Computed values

SrAgOF [No. 129] (at 2 GPa) was studied in DFT (PBE), where its lowest optical phonon frequency at Γ (imaginary shown as negative) equals -161.1 cm^-1.

WZ GaAs was studied in rSCAN, where its lowest optical phonon frequency at Γ (imaginary shown as negative) equals 60.60 cm^-1.

CoRhIr2Cu2 [Pmm2] was studied in PET-OMat-S (machine-learned potential), where its lowest optical phonon frequency at Γ (imaginary shown as negative) equals 66.86 cm^-1.

Within DFT (PBEsol), TaNbW2 [No. 10] is found to have a lowest optical phonon frequency at Γ (imaginary shown as negative) of 140.4 cm^-1.

Within DFT (PBEsol), ScAl3N4 [No. 156] is found to have a lowest optical phonon frequency at Γ (imaginary shown as negative) of 119.6 cm^-1.

GeSi5 [No. 44] (at 6 GPa) was studied in Tersoff (force field), where its lowest optical phonon frequency at Γ (imaginary shown as negative) equals 167.6 cm^-1.

alpha-GeTe [No. 160] was studied in DFT (PBE), where its lowest optical phonon frequency at Γ (imaginary shown as negative) equals 88.60 cm^-1.

Ag3IBr2 [P-3m1] was studied in GFN1-xTB (tight binding), where its lowest optical phonon frequency at Γ (imaginary shown as negative) equals 38.31 cm^-1.

Within PET-MAD-S 1.6 (machine-learned potential), GaAlPSb [No. 156] is found to have a lowest optical phonon frequency at Γ (imaginary shown as negative) of 61.41 cm^-1.

SrTi2SnO6 [P4/mmm] was studied in DFT (PBEsol), where its lowest optical phonon frequency at Γ (imaginary shown as negative) equals -159.2 cm^-1.

Within CHGNet 0.3.0 (machine-learned potential), HfMoZrNbO8 [No. 3] is found to have a lowest optical phonon frequency at Γ (imaginary shown as negative) of 59.17 cm^-1.

Within DFT (PBE), rhombohedral Sb [R-3m] (+1.2% biaxial strain in the (0001) plane) is found to have a lowest optical phonon frequency at Γ (imaginary shown as negative) of 95.87 cm^-1.

Rb3Cl2I [No. 187] (on the lattice of K3Cl2I) was studied in DFT (LDA), where its lowest optical phonon frequency at Γ (imaginary shown as negative) equals 61.64 cm^-1.

Within DFT (r2SCAN), PbZr3O4F6 [No. 225] (at 8 GPa) is found to have a lowest optical phonon frequency at Γ (imaginary shown as negative) of 67.04 cm^-1.

Within DFT (LDA), NaRb3H4 [No. 47] is found to have a lowest optical phonon frequency at Γ (imaginary shown as negative) of -245.4 cm^-1.

LaYS3 [No. 156] was studied in DFT (PBE), where its lowest optical phonon frequency at Γ (imaginary shown as negative) equals 78.19 cm^-1 and its average high-frequency dielectric constant equals 6.944.

Al5InN6 [No. 157] was studied in DFT (PBEsol), where its lowest optical phonon frequency at Γ (imaginary shown as negative) equals 168.2 cm^-1, its average high-frequency dielectric constant equals 5.036, its directionally averaged long-wavelength refractive index equals 2.244 and its extraordinary minus ordinary refractive index equals 0.053.

B32 LiGa (on the lattice of LiAl) was studied in DFT (LDA), where its lowest optical phonon frequency at Γ (imaginary shown as negative) equals 161.8 cm^-1.

AuCoSe2 [No. 160] was studied in DFT (PBE), where its lowest optical phonon frequency at Γ (imaginary shown as negative) equals 19.05 cm^-1.

TiPtNi2Si4 [No. 6] was studied in PET-OMat-S (machine-learned potential) (remark: doubtful: it relaxed to a cell whose proportions differ from the given one's by over 8%), where its lowest optical phonon frequency at Γ (imaginary shown as negative) equals 107.8 cm^-1.

An isolated sheet of GeC (+0.8% uniaxial strain along a shortest lattice vector) was studied in PBE+D3, where its lowest optical phonon frequency at Γ (imaginary shown as negative) equals 298.3 cm^-1.

Na2ZrWCl6 [No. 164] was studied in MACE-MPA-0 (machine-learned potential) (remark: doubtful: it relaxed to a cell whose proportions differ from the given one's by over 8%), where its lowest optical phonon frequency at Γ (imaginary shown as negative) equals -64.37 cm^-1.

Within PET-MAD-S 1.6 (machine-learned potential), Ti4PdPt3Si4 [No. 215] is found to have a lowest optical phonon frequency at Γ (imaginary shown as negative) of 112.7 cm^-1.

sinoite (Si2N2O) (-2% uniaxial strain along [100]) was studied in PET-OMat-S (machine-learned potential), where its lowest optical phonon frequency at Γ (imaginary shown as negative) equals 159.3 cm^-1.